Calculated properties

PBEsol predicts that the (100) surface of TiWO3 [C2/m] (10.4 Å film) has a computed band gap of 0.00 eV. r2SCAN+SOC gives LaZnAl(110) surface [C2/m] (3.9 Å slab) a computed band gap of 0.00 eV. HSE06 gives GaAlTe3 [Cc] a computed band gap of 1.43 eV. LDA predicts that Rb4HClBr2 [P2/m] has a computed band gap of 3.27 eV. HSE06 predicts that Co4Cu [I4/m] has a computed band gap of 0.00 eV. HSE06 gives Heusler TiCu2Al(110) surface (4.2 Å slab) a computed band gap of 0.00 eV. HSE06 predicts that the (100) surface of Ta2InSe2S2 [Imm2] (6.8 Å film) (remark: doubtful: the gap is so narrow that the bands may be crossed or inverted) has a computed band gap of 0.04 eV. rSCAN gives Ga2NP [P1] a computed band gap of 0.64 eV. LDA predicts that the (10-10) surface of La3AgAl3Ge2 [P-62m] (12.6 Å film) has a computed band gap of 0.00 eV. HSE06 gives the (100) surface of SrAu2ZnGa [I-4m2] (12.9 Å film) a computed band gap of 0.00 eV. N12-SX predicts that Cd3ZnS2Te2(11-20) surface [P3m1] (10.7 Å slab) has a computed band gap of 2.19 eV. HSE06 gives the (110) surface of Sc5S2 [C2/c] (11.0 Å film) a computed band gap of 0.00 eV.